Simulation summary

Crystal & Space group & Case & Theory & Remark & Result \\
\hline
α-cristobalite SiO$_{2}$(101) surface with 4.9 single silanols/nm² & - & etch step (*NH)(*O)2SiF + HF(g) + HF(g) → (*NH)(*O)SiF2 + *OH + HF(g) (HF breaking the Si-O back bond, with a second HF as the proton's relay; NH in place of one of the site's O neighbours), simulation cell of 1.63 nm² & transition-state theory on HSE06-D3(BJ)//r2SCAN+rVV10 & r2SCAN+rVV10 missed its lab check on barriers; a higher saddle may lie on the way & decadic logarithm of the barrier-crossing rate constant in s⁻¹ from the adsorbed state at 25 °C -16.1; decadic logarithm of the barrier-crossing rate constant in s⁻¹ from the adsorbed state at 250 °C -4.2; decadic logarithm of the barrier-crossing rate constant in s⁻¹ from the adsorbed state at 600 °C 2.1 \\
SiH2CH3 adsorbed on Si-terminated C54-TiSi2(111) precovered with 8.8 Si per nm² & - & 1.36 nm² cell & rev-vdW-DF2 & - & minimum Si(ads)-Si(surf) bond distance 2.35 angstrom; C-H bond length of the adsorbed species 1.10 angstrom; C-Si bond length of the adsorbed species 1.88 angstrom; Si-H bond length of the adsorbed species 1.50 angstrom \\
conversion of the ring species cyclo[CH$_{2}$CH$_{2}$CH$_{2}$CH$_{2}$CH]* to cyclo[CH$_{2}$CH$_{2}$CH$_{2}$CHCH]* with release of H* onto Ir(100) & - & - & optB88-vdW//rev-vdW-DF2 & not checked against measurements & surface reaction energy ΔE, each adsorbate in its own cell -0.60 eV \\
amorphous Ga-Zn oxide (Ga:Zn = 1:2) & - & Zn atom (bonded to 4 O at 1.95 to 2.11 Å), defect-free, quenched sample 5 & DFT (r2SCAN) & such values missed their lab check; a learned potential made the glass & ⁶⁷Zn quadrupole coupling constant (C_Q) 19.5 MHz; quadrupolar asymmetry parameter η$_{Q}$ 0.64 \\
zinc oxide (ZnO) & - & Ni$_\text{Zn}$ defect, net magnetization 3 μB (q = +1), 2 μB (q = 0) & HISS & such values missed their lab check & full width at half maximum of the emission band at 0 K for electron capture at charge +1 0.60 eV \\
am-Ga$_{2}$O$_{3}$ & - & O atom (bonded to 3 Ga; 2.08 Å from the defect) at an O vacancy (charge +2; the missing O was bonded to 3 Ga; nearest metals Ga at 2.4 Å, Ga at 2.7 Å, Ga at 2.8 Å, Ga at 3.0 Å and Ga at 3.0 Å) & LAK on r2SCAN geometries & such values missed their lab check; a learned potential made the glass & C_Q (e²qQ/h) of ¹⁷O 5.79 MHz \\
HZO (HfZrO$_{4}$) & Pc, no. 7 & La$_\text{Zr}$–H$_\text{i}$ complex, orthorhombic (polar), alternately stacked (001) planes of Hf and Zr, defect charge 0, C1 point symmetry & HSE06 at r2SCAN's lattice & - & H-O bond distance at the defect site 0.969 angstrom; H...O separation between the hydrogen of the defect and the closest acceptor it points towards 1.911 angstrom \\
reaction Mo(CH2CHCH2)Cp(CO)2* → Mo(CH2CHCH2)Cp(CO)* + CO* on Mo(321) precovered with 1.8 (Cp) per nm² & - & in-plane cell area 1.67 nm² & optB88-vdW//rev-vdW-DF2 & the same calculation in rev-vdW-DF2 missed its lab check on clean surfaces' barriers; the clean surface was searched harder than the layer & transition-state destabilisation relative to the clean surface, both energies referenced to the gas (positive = less stable) 0.38 eV \\
P at the Σ27 (115)[1-10] symmetric tilt grain boundary in fcc Cu & - & substituting for Cu, 1.0 solute atoms per nm² & PBEsol + Landauer transport & the same calculation in r2SCAN missed its lab check on pure metals' clean boundaries; may depend on the cell's size; may not be converged; the boundary changed form in its last relaxation & added area-specific resistance vs. the undoped boundary 0.085 fΩ m²; Sharvin-corrected specific resistance 0.206 fΩ m²; mean reflection coefficient for electrons 18.9 %; Landauer conductance per unit cross-sectional area 0.9181 ×10¹⁵ S/m² \\
ferroelectric orthorhombic (Pca2_1) Hf$_{0.5}$Zr$_{0.5}$O$_{2}$(111) sandwiched between short-circuited Rh(111) electrodes & - & 6 cation planes thick, ordered alloy, fcc Rh strained to fit the film, abrupt single-domain model, polarization counted from cubic fluorite, with 1/2 O removed and 1/2 F added for each outermost cation at its top interface, polarized away from the top interface, planes counted from the interface that the polarization points away from & r2SCAN+rVV10 & not checked against measurements & out-of-plane polar cation–anion displacement in cation layer 2 0.18 angstrom; out-of-plane polar cation–anion displacement in cation layer 3 0.19 angstrom; out-of-plane polar cation–anion displacement in cation layer 4 0.19 angstrom; out-of-plane polar cation–anion displacement in cation layer 5 0.18 angstrom; out-of-plane polar cation–anion displacement in cation layer 6 0.24 angstrom \\
hexagonal lanthanum oxide & - & Si$_\text{La}$–Sr$_\text{La}$ complex, charge +1, spin 1/2, about C1 symmetry, nucleus: Sr with 6 O at 2.40 to 2.78 Å, part of the defect, 5.51 Å from the atom with the most spin & r2SCAN on HSE06 geometries & a lower, rearranged state exists & ⁸⁷Sr quadrupole coupling e²Qq/h 84.7 MHz; N↑ − N↓ in the atom's Voronoi cell 0.000 electrons \\
V_Ga near the Al$_{2}$O$_{3}$/(110)-oriented In$_{0.5}$Ga$_{0.5}$As interface & - & d = 1.0 Å from interface 1 on the In$_{0.5}$Ga$_{0.5}$As side, upper In$_{0.5}$Ga$_{0.5}$As (110) face contacting Al$_{2}$O$_{3}$, 3×As + 1×O coordination & TASK & one site in one model; one charge is only metastable; includes a wider rearrangement of the stack; the carrier is trapped on other atoms nearby; not converged with the cell's size; the same calculation in HSE06 missed its lab check & thermodynamic charge transition level ε(-1/-2) referenced to the In$_{0.5}$Ga$_{0.5}$As valence band maximum 1.10 eV \\
Sn-substituted GaSb (F-43m, Ga-site dopant fraction 6.25%, dopant concentration 1.1×10²¹ cm⁻³) & - & ordered doping with neutral centers, lattice parameters constrained to undoped r2SCAN+rVV10 values, excluding spin-orbit coupling & TASK on r2SCAN geometries & not checked against measurements & calculated bandgap of the undoped material 0.889 eV \\
gaseous Ga(CH2tBu)Cl2 & - & name: dichloro(neopentyl)gallium & G0W0@ωB97X-D3(BJ)//ωB97X-D3(BJ) & not checked against measurements & binding energy of the occupied level numbered 14 from the HOMO, degenerate sets counted once 18.3 eV; binding energy of the occupied level numbered 15 from the HOMO, degenerate sets counted once 22.4 eV; binding energy of the occupied level numbered 16 from the HOMO, degenerate sets counted once 22.6 eV; binding energy of the occupied level numbered 17 from the HOMO, degenerate sets counted once 24.3 eV; binding energy of the occupied level numbered 18 from the HOMO, degenerate sets counted once 24.9 eV; binding energy of the occupied level numbered 19 from the HOMO, degenerate sets counted once 26.6 eV \\
hydroxylated α-Al2O3(0001), with 15.3 bridging OH per nm² & - & band of the bend of OH bonded to two Al (the 3rd highest in wavenumber of 4 such; one mode per cell) at the reacting site after the step O-SiMe3* + AlMe3 → O-AlMe2* + SiMe4 (earlier: SiMe3(NMe2) binds at O-H and loses NMe2 as HNMe2), 1.4 nm² cell & DFT (PBEsol) & not checked against measurements; the product may have lower forms; less sure, as it couples to atoms that were held; rough, from few k-points & total in-plane IR intensity per cell (both components added) 330 km/mol \\
Ca and Hf co-doped wurtzite Al$_{0.67}$Sc$_{0.33}$N (4.17% and 4.17% of cation sites, respectively) & - & 0 GPa, Al$_{28}$Sc$_{16}$Hf$_{2}$Ca$_{2}$N$_{48}$ quasirandom supercell, single configuration, one polar domain & DFT (r2SCAN) & not checked against measurements & piezoelectric tensor component e$_{33}$ 2.47 C/m²; piezoelectric tensor component e$_{31}$ -0.68 C/m²; piezoelectric tensor component e$_{15}$ -0.25 C/m²; e31,f -2.34 C/m² \\